{"compound": "Na3LiN12", "space_group": "C2/m", "method": "PET-MAD-S 1.6 (machine-learned potential)", "V/N [Å³/atom]": 13.2}